Q: What does r²SCAN give for an O atom (neighbours Ga at 1.80 Å (which has 3 O), Ga at 1.90 Å (4 O), Ga at 1.92 Å (5 O); 2.82 Å from the defect) at an O vacancy holding one H (charge +1; as H on metal; the missing O was bonded to 3 Ga; nearest metals Ga at 1.7 Å, Ga at 1.8 Å, Ga at 2.6 Å, Ga at 3.3 Å and Ga at 3.4 Å) in non-crystalline Ga-Zn oxide of metal composition Ga:Zn = 5:1 (remark: such values missed their lab check; a learned potential made the glass; includes a lasting rearrangement of the glass)?
A: The ¹⁷O C_Q is 4.25 MHz and the electric field gradient asymmetry parameter is 0.41.

Task: estimate the ωB97M-V//ωB97X-D3(BJ) result for the reaction of RhCl₃ with SiHCl₃ to form Rh(SiCl₃)Cl₂ and HCl in the gas phase (remark: not checked against measurements; a ground state's spin is unsure).
Answer: Δ‡H at 298 K (singlet PES, referenced to separated reactants) -57.2 kJ mol⁻¹

Q: What does transition-state theory on r2SCAN+rVV10 give for a single Ta adatom on Al(111) under 1.5% of biaxial tension (remark: not checked against measurements; the adatom is metastable, as it's lower once it enters or rearranges the surface)?
A: The single-path hopping rate in the most favourable direction at 25 °C is 3.2e+08 s⁻¹, the single-path hopping rate in the most favourable direction at 100 °C is 1.9e+09 s⁻¹, the single-path hopping rate in the most favourable direction at 250 °C is 1.4e+10 s⁻¹ and the single-path hopping rate in the most favourable direction at 400 °C is 4.4e+10 s⁻¹.

Q: What does PBEsol ΔSCF on r2SCAN+rVV10 geometries give for a surface Co atom (bonded to 9 Co, and to Cl and Zr of the adsorbate; 0.1 Å above the adsorbate-free surface's top heavy atom; one of 2 alike) beside intact adsorbed ZrCl4 on Co(0001) (clean surface) (coverage 1.19 per nm²) (remark: its lab check passed, but had no case like this; its calibration, in a metal, may not carry over; about the mean of a spin-split line)?
A: The Co 2p3/2 BE (vs. E$_{F}$, one-point calibration to experiment) is 778.18 eV.

Task: estimate the optB86b-vdW on r2SCAN geometries result for Sn on Si's site in Ni3Si (Pm-3m) (remark: not checked against measurements).
Answer: dissolution energy of Sn with elemental bulk Sn and Si as reference states 1.48 eV

Task: estimate the transition-state theory on PBEsol with r2SCAN+rVV10's prefactor result for a single adatom of Cu at a step of type A (square microfacet) on Zn(0001) (remark: the same calculation in r2SCAN+rVV10 missed its lab check on barriers; the adatom is metastable, as it's lower once it enters or rearranges the surface; only a scale, as the barrier is under 3 kT).
Answer: terrace hopping rate per path at 25 °C 2.5e+11 s⁻¹, terrace hopping rate per path at 100 °C 3.9e+11 s⁻¹, terrace hopping rate per path at 250 °C 6.5e+11 s⁻¹ and terrace hopping rate per path at 400 °C 8.7e+11 s⁻¹

Task: estimate the PBEsol ΔSCF on r2SCAN+rVV10 geometries result for a C atom (bonded to 2 H and 2 C; one of 2 alike) of intact adsorbed BuPO3H2 on Ru(0001) slab with an ordered (2×2) overlayer of O adatoms in threefold hcp positions (¼ monolayer) (coverage 0.57 per nm²) (remark: not checked against measurements).
Answer: core-level C 1s binding-energy shift (relative to C bonded to 2 H and 2 C in gaseous BuPO3H2, a mean over 2 such atoms, after adding the adsorbate-free surface's work function) -1.15 eV

Task: estimate the r2SCAN-D4/SMD//B3LYP-D4 with no outer waters result for the aqueous conversion of [TeO(C3H3O4)2(OH)3]⁻ (octahedral, singlet, ligand bound by 2 carboxyl O, protonated at carboxyl O ×2) to [TeO(C3H2O4)(C3H3O4)(OH)2]⁻ (octahedral, singlet, ligand bound by 3 carboxyl O, protonated at carboxyl O) (balanced by liquid water; ligand, in any protonation state: malonate) (remark: not checked against measurements).
Answer: ΔG° at 25 °C 0.4 kJ mol⁻¹

Q: What does harmonic transition-state theory on r2SCAN+rVV10//rev-vdW-DF2 give for the reaction Ni(CH2CHCH2)(Cp)* → Ni(CH2CCH2)(Cp)* + H* on Si-terminated NiSi2(111) precovered with 5.2 I per nm² (1.15 nm² cell) (remark: the same calculation in rev-vdW-DF2 missed its lab check on clean surfaces' barriers; may be too fast, as any rise to the separated fragments isn't counted)?
A: The log10 k$_{fwd}$ (s⁻¹) at 200 °C is 4.7, the log10 k$_{fwd}$ (s⁻¹) at 300 °C is 6.1 and the log10 k$_{fwd}$ (s⁻¹) at 400 °C is 7.2.

Task: estimate the LAK ΔSCF on r2SCAN geometries result for a Zn atom (with a share of the trapped electrons; neighbours O at 2.03, 2.06 and 2.06 Å; nearest metal Zn at 2.45 Å; 2.31 Å from the defect) at interstitial H (charge -1; as a hydroxyl; nearest metals Zn at 2.3 Å, Zn at 2.5 Å, Zn at 2.5 Å, Zn at 2.6 Å and Zn at 2.9 Å) in a-InGaZnO (In:Ga:Zn = 1:1:4) (remark: not checked against measurements; a learned potential made the glass; metals trap two of the electrons, and in HSE06 such forms are almost never as stable as charge +1; includes a lasting rearrangement of the glass; without the cell's charged background, about 0.2 eV higher per unit of positive charge).
Answer: Zn 2p core-level binding energy shift relative to the Zn average in the defect-free film 0.28 eV

Q: What does transition-state theory on r2SCAN+rVV10 give for a single Mg adatom on Au(100) (remark: this method missed its lab check on barriers; the prefactor is assumed, and may be tenfold off)?
A: The exchange rate per path with a surface atom at 25 °C is 6.2e+07 s⁻¹, the exchange rate per path with a surface atom at 100 °C is 6.2e+08 s⁻¹, the exchange rate per path with a surface atom at 250 °C is 8.6e+09 s⁻¹ and the exchange rate per path with a surface atom at 400 °C is 3.7e+10 s⁻¹.

Q: What does transition-state theory on PBE0-D3(BJ) on r2SCAN+rVV10 geometries give for one NH3 molecule in a-GeSe$_{2}$ (remark: not checked against measurements; a learned potential made the glass; may hold only below about 10^2 Pa; uncertain by an order of magnitude or more; a real film may be far more permeable; in some cells a lower path may be missing, or the top is approximate, as no saddle converged, or one of the path's saddles is unconfirmed, so the barrier may be too low)?
A: The dilute-gas permeability at 25 °C (log10 of the value in mol/(m s Pa), median of 5 cells) is -19.8.

Q: What does r²SCAN give for a Zn atom (bonded to 4 O; 3.40 Å from the defect) at an O vacancy holding one H (charge -1; as H on metal; the missing O was bonded to 3 In and 1 Zn; nearest metals In at 2.2 Å, In at 2.2 Å, Zn at 2.3 Å, In at 2.3 Å and In at 3.1 Å) in non-crystalline In-Zn oxide of metal composition In:Zn = 1:2 (remark: such values missed their lab check; a learned potential made the glass; it may ionize in a larger cell; metals trap two of the electrons, and in HSE06 such forms are almost never as stable as charge +1; the sign means little, as η is near 1)?
A: The QCC C_Q for Zn-67 is -16.1 MHz and the electric field gradient asymmetry parameter is 0.97.

Task: estimate the PBEsol ΔSCF on r2SCAN+rVV10 geometries result for a surface Al atom (bonded to 3 N; 2.1 Å below the adsorbate-free surface's top heavy atom) beside intact adsorbed pyridine on AlN(0001) with 75% F coverage relative to the top-layer Al sites (coverage 1.00 per nm²) (remark: its lab check passed, but had no case like this; the slab has an unscreened polarization field; the slab's own field lowers the top's lines by roughly 0.55 eV against the substrate's; its calibration, in a metal, may not carry over; a bond of the surface opens).
Answer: Al 2p3/2 core ionization energy (relative to the vacuum level of the surface with no adsorbate, calibrated using one experimental peak) 80.38 eV

Q: What does TASK give for C_O point defect close to the interface of amorphous HfO$_{2}$ on amorphous In$_{3}$GaZn$_{2}$O$_{8}$ (0.5 Å into the amorphous In3GaZn2O8 from interface 1) (remark: one site in one model; the glass itself may hold the carrier; the defect moves or rebonds away from this site; includes a wider rearrangement of the stack; the same calculation in HSE06 missed its lab check)?
A: The (+6/+2) charge transition level above the VBM of amorphous In$_{3}$GaZn$_{2}$O$_{8}$ is 1.78 eV.

Q: What does r2SCAN+rVV10//rev-vdW-DF2 give for the dissociation step Mo(HI)(NH)I(ad) → Mo(NH)I(ad) + HI(ad) on β-Mo$_{2}$N(001) with mixed Mo/N termination (remark: this method puts whole depositions too far uphill; the program warned about an electronic state)?
A: The energy of reaction with all species adsorbed separately is -0.33 eV.

Task: estimate the DD-PBE0 on HSE06 geometries result for Zn substituting for Hf in zircon-type hafnium(IV) silicate (charge -1, spin 1/2, about Cs symmetry, nucleus: O with 1 Si at 1.57 Å and 1 Hf at 2.09 Å, 2.54 Å from the atom with the most spin) (remark: this charge is never the stable one).
Answer: ¹⁷O Fermi contact term -13.2 MHz, axial component of the ¹⁷O hyperfine tensor, (A∥ − A$_{iso}$)/2 -15.9 MHz and atomic spin population (Voronoi partitioning) 0.091 electrons

Task: estimate the HISS result for interstitial O near the interface of SiO2 on 4H-SiC(11-20) (1.0 Å into the amorphous SiO2 from interface 2, bonded to 2 Si at charge +2, bonded to 2 Si at charge -2) (remark: one site in one model; its rebonding leaves an atom further out short of a bond; the same calculation in HSE06 missed its lab check).
Answer: ε(0/-2) − E$_{VBM}$, 4H-SiC 2.90 eV

Task: estimate the r²SCAN result for an O atom (bonded to 1 Ga and 3 Zn; 3.39 Å from the defect) at an O vacancy holding two H (charge +2; as one H on metal and a hydroxyl; the missing O was bonded to 4 Zn; nearest metals Zn at 1.9 Å, Zn at 1.9 Å, Zn at 2.3 Å, Zn at 2.9 Å and Zn at 3.1 Å) in non-crystalline Ga-Zn oxide of metal composition Ga:Zn = 1:5 (remark: such values missed their lab check; a learned potential made the glass).
Answer: ¹⁷O C_Q -2.45 MHz and electric field gradient asymmetry parameter 0.89

Task: estimate the r²SCAN result for iodine-doped cubic-phase ZnS (F-43m) (I on 3.12% of S sites, 8.0×10²⁰ I atoms per cm³) (periodic array of neutral dopants, at the undoped r2SCAN lattice, no spin-orbit coupling) (remark: not checked against measurements).
Answer: electron–dopant scattering potential (rms matrix element × cell volume) for states 0.58 Å⁻¹ apart and 1.17 eV from the band edge 78 eV Å³

Q: What does B2GP-PLYP-D3(BJ)//ωB97X-D3(BJ) give for gaseous CrOCl4 (name: tetrachlorooxochromium) (remark: not checked against measurements)?
A: The vertical ionisation energy (VIE) is 11.22 eV.

Q: What does RPBE//rev-vdW-DF2 give for the reaction 22/5 Ti5Si3(s) + Si2H6(g) → 19/5 Ti5Si4(s) + 3 TiH2(s) (remark: not checked against measurements)?
A: The ZPE-uncorrected reaction energy (electronic energies only) is -3.44 eV, the reaction free energy ΔG(T = 200 °C, p$_{i}$ = 1 bar for each gas) is -2.04 eV, the reaction free energy ΔG(T = 300 °C, p$_{i}$ = 1 bar for each gas) is -1.76 eV and the reaction free energy ΔG(T = 400 °C, p$_{i}$ = 1 bar for each gas) is -1.49 eV.

Q: What does PBEsol on r2SCAN geometries give for an Ta atom occupying an Ru site in amorphous Ru$_{50}$Ti$_{50}$ (mean over sites) (remark: not checked against measurements; a learned potential made the glass)?
A: The substitutional defect formation energy (bulk Ta and bulk Ru reservoirs) is 0.64 eV.

Task: estimate the r²SCAN result for the Li–Ga complex (Li$_{\mathrm{i}}$–Ga$_{\mathrm{As}}$) in ZB gallium monoarsenide (charge -1, C3v symmetry, local vibrational mode: the 3rd highest of 3, mostly of atoms other than the defect's Li) (remark: may lie within the host's longitudinal optical band).
Answer: harmonic vibrational frequency 297 cm^-1, vibrational wavenumber in the harmonic approximation using a cell with 64 sites and a single k point 301 cm^-1 and harmonic wavenumber ν̃ of the ⁶Li-labeled defect (⁶Li replacing ⁷Li) 298 cm^-1

Task: estimate the r2SCAN+rVV10 result for a single Ta adatom on monolayer MoSe2 (unreacted with the surface) (remark: this method missed its lab check; rests on an intact structure that is metastable against reacting with the surface).
Answer: adatom binding energy E$_{b}$, free-atom reference (positive = bound) 2.50 eV

Q: What does ωB97X-D3(BJ) give for the gas-phase adduct of AlCl₃ with Si₂Cl₆ preceding the silylation step that forms Al(SiCl₃)Cl₂ and SiCl₄ (spin multiplicity 1)?
A: The S$_{rel}$ (298 K, 1 bar, separated reactants as zero) is -157.5 J/(mol K), the d(Al–Cl) of the additional bond between the reactants is 2.44 angstrom, the Mayer bond order of the additional Al–Cl bond between the two reactants is 0.44 and the sum of Hirshfeld charges on the atoms of the first reactant is -0.24 e.

Task: estimate the ωB97M-V//ωB97X-D3(BJ) result for gaseous CoCp(CO)(N2) (name: carbonyl(cyclopentadienyl)(dinitrogen)cobalt) (remark: a ground state's spin is unsure; spin-contaminated).
Answer: energy change of the anion on relaxation from the neutral geometry (anion consists of weakly bound fragments) -0.61 eV

Task: estimate the LAK on r2SCAN geometries result for InGaZnO4 (R3m) with Pb on 25% of the Ga sites (3.1×10²¹ cm⁻³) (crystal with Ga and Zn in separate layers, periodic array of neutral dopants, at the undoped r2SCAN lattice, no spin-orbit coupling) (remark: not checked against measurements; its carriers are neither clearly free nor bound).
Answer: VBM shift upon doping, with host-core alignment -0.010 eV, Bloch spectral weight of the VB edge 92 %, lead character of the valence band edge 0.2 % and valence-band-edge spin splitting ΔE$_{v}$ (minority − majority) 0.030 eV

Task: estimate the r²SCAN result for an O atom (bonded to 1 In and 3 Ga; 3.26 Å from the defect) at an O vacancy holding two H (charge +2; as one H on metal and a hydroxyl; the missing O was bonded to 2 Ga and 1 Zn; nearest metals Ga at 1.7 Å, Zn at 2.1 Å, Ga at 2.9 Å, Ga at 3.1 Å and Zn at 3.3 Å) in a-InGaZnO (In:Ga:Zn = 1:2:1) (remark: such values missed their lab check; a learned potential made the glass; includes a lasting rearrangement of the glass).
Answer: ¹⁷O C_Q 3.55 MHz and electric field gradient asymmetry parameter 0.38

Task: estimate the ωB97X-D3(BJ) result for the gas-phase abstraction Si(CH3)3(N(CH3)2) + NH2 → Si(CH2)(CH3)2(N(CH3)2) + NH3.
Answer: d(N–H) of the new bond in the second product 1.01 angstrom, MBO(N–H) for the new bond in the second product 1.00 and Hirshfeld charge on N in the second product -0.33 e

Task: estimate the optB86b-vdW on r2SCAN geometries result for Pt substituting for N in Nb$_{4}$N$_{3}$ (I4/mmm) (the lowest of the inequivalent sites, rich limits set by the pure elements or spontaneous vacancies, ignoring other compounds) (remark: not checked against measurements).
Answer: solution energy of Pt under Nb-rich conditions, relative to bulk Pt 3.94 eV and solution energy of Pt under N-rich conditions, relative to bulk Pt 6.62 eV

Q: What does r²SCAN give for the O–Ga complex (O$_{\mathrm{i}}$–Ga$_{\mathrm{Ge}}$) in germanium-I (at the measured lattice, charge -1, C1 but nearly Cs symmetry, local vibrational mode: the 2nd highest of 2)?
A: The isotopic shift in harmonic frequency when the defect's ¹⁶O is replaced by ¹⁸O is -15.2 cm^-1.